Calculated properties

When PdZr2H2 in I4/mmm is calculated with r²SCAN, the resistivity at 300 K is 53.0 μΩ cm.
When HfSiAs in P4/nmm is calculated with r²SCAN, the resistivity at 300 K is 18.2 μΩ cm.
When TiNbAl in P63/mmc is calculated with r²SCAN, the resistivity at 300 K is 27.8 μΩ cm.
We ran r²SCAN on InAgPt2 in I4/mmm and found that its resistivity at 300 K is 4.0 μΩ cm.
We ran GGA-PBEsol on NaRuP in P4/nmm and found that its resistivity at 300 K is 16.9 μΩ cm.
When YRu2Ge2 in I4/mmm is calculated with r²SCAN, the resistivity at 300 K is 20.3 μΩ cm.
When PdNa in P-6m2 is calculated with GGA-PBEsol, the resistivity at 300 K is 4.5 μΩ cm.
When PtHg4 in Im-3m is calculated with GGA-PBEsol, the resistivity at 300 K is 20.6 μΩ cm.